InGa2As3 (space group #36) by LAK => calculated band gap 0.95 eV
Pb3GeO6 (space group #148), on the lattice of Pb3SnO6 by hybrid DFT (HSE06) => calculated band gap 0.82 eV